Calculated properties

r²SCAN run on Li₃IrO₄ (space group #2), neutral lithium vacancy defect (Vac_Li) (site 2 of 2), supercell of 32 atoms finished: largest spin moment on one atom = 0.930 μB
r²SCAN+rVV10 run on Ni₅O₈ (space group #12), (100) face, t_film = 9.0 Å (remark: not the ground state) finished: largest spin moment on one atom = 1.555 μB
PBEsol run on LiTiSi₂O₆ pyroxene, (001) face, t_film = 5.0 Å finished: largest spin moment on one atom = 0.133 μB
r²SCAN run on DyPd₂Sn (space group #225), tin-site gallium (Ga_Sn), 1 out of 8 finished: largest spin moment on one atom = 4.820 μB